Simulation summary

r2SCAN run on cubic Cd6O8Pt (Fm-3m) finished: shear modulus = 49 GPa, Young modulus = 130 GPa
r2SCAN+rVV10 run on orthorhombic GeY2 (Pnma) finished: shear modulus = 41 GPa, Young modulus = 102 GPa